Computed values

YGa2BN4 (Pm) was studied in PBE, where its calculated smallest direct gap equals 1.933 eV.